{"compound": "TbB2", "space_group": "P6/mmm", "method": "DFT (r2SCAN)", "second-order elastic constant C11 [GPa]": 355, "second-order elastic constant C12 [GPa]": 50.9, "second-order elastic constant C13 [GPa]": 86.9, "second-order elastic constant C33 [GPa]": 356, "second-order elastic constant C44 [GPa]": 168}
{"compound": "BaHf4(PO4)6", "space_group": "R-3, no. 148", "method": "DFT (r2SCAN)", "enthalpy of formation [eV atom⁻¹]": -3.06}
{"compound": "Ag5GaAl", "space_group": "Cmcm, no. 63", "method": "DFT (r2SCAN)", "DOS at the Fermi level [per eV per atom]": 0.24}
{"compound": "KTlWF6", "space_group": "P-31c, no. 163", "method": "r2SCAN+U", "in-plane (ab) electron effective mass [mₑ]": 24}
{"compound": "Rb3RhF6", "space_group": "C2/m, no. 12", "method": "DFT (r2SCAN)", "cell volume per atom [Å³ per atom]": 18.7}
{"compound": "Co2FeSe4", "space_group": "C2/m, no. 12", "method": "DFT (r2SCAN)", "mean atoms-in-molecules (AIM) basin volume for Co [Å3]": 10.3, "mean atoms-in-molecules (AIM) basin volume for Fe [Å3]": 11.1, "mean atoms-in-molecules (AIM) basin volume for Se [Å3]": 22.5}
{"compound": "CrSn3Se6", "space_group": "R3, no. 146", "method": "r2SCAN+rVV10", "second-order elastic constant C11 [GPa]": 90.3, "second-order elastic constant C12 [GPa]": 53.1, "second-order elastic constant C13 [GPa]": 43.3, "second-order elastic constant C33 [GPa]": 68.3, "second-order elastic constant C44 [GPa]": 22.4, "second-order elastic constant C14 [GPa]": -2.9}
{"compound": "CaSbF6", "space_group": "R-3, no. 148", "method": "DFT (r2SCAN)", "calculated energy gap [eV]": 0.62}
{"compound": "RbNa3WO5", "space_group": "C2/m, no. 12", "method": "hybrid DFT (HSE06)", "calculated energy gap [eV]": 5.34}
{"compound": "CsC3N3Se3", "space_group": "C2/c", "method": "r2SCAN+rVV10 shifted to the HSE06 gap", "long-wavelength refractive index": 2.23, "high-frequency dielectric constant ε∞": 4.96, "index of refraction at 589 nm": 2.65, "optical birefringence (λ → ∞)": 0.969, "refractive-index anisotropy at 589 nm": 1.824, "energy at which direct absorption first reaches 1 per micrometre [eV]": 2.39}
{"compound": "Ca2NiIr3Ga4", "space_group": "P-4m2, no. 115", "method": "DFT (r2SCAN)", "G-modulus [GPa]": 33.2, "tensile modulus [GPa]": 91.5, "negative ratio of transverse to axial strain": 0.38, "density [g cm⁻³]": 9.33, "bulk modulus B [GPa]": 121, "universal anisotropy index A^U": 0.32}
{"compound": "ZnTi2O2(PO4)2", "space_group": "Fdd2", "method": "DFT (r2SCAN)", "P–O nearest-neighbor distance [Å]": 1.50, "Ti–O nearest-neighbor distance [Å]": 1.78, "Zn–O nearest-neighbor distance [Å]": 1.93}
{"compound": "ScRhIn2", "space_group": "Cmcm", "method": "DFT (r2SCAN)", "In-site Vzz [×10²¹ V/m²]": -11.0, "asymmetry parameter η of the In EFG tensor": 0.09, "unsigned quadrupole coupling constant (QCC) of In [MHz]": 205, "highest In NQR frequency [MHz]": 34.2}
{"compound": "FrLiCdTe2", "space_group": "I-4m2, no. 119", "method": "r2SCAN shifted to the HSE06 gap with spin–orbit coupling", "n(E ⊥ c) at 589 nm": 2.69, "c-axis refractive index at 589 nm": 2.64}
{"compound": "C16H13NO4", "space_group": "P-1, no. 2", "method": "hybrid DFT (HSE06)", "calculated smallest direct band-gap energy Eg,dir [eV]": 2.85, "calculated band gap with SOC [eV]": 2.81}
{"compound": "PtRhTe3", "space_group": "R-3m, no. 166", "method": "hybrid DFT (HSE06)", "calculated energy gap [eV]": 0.00}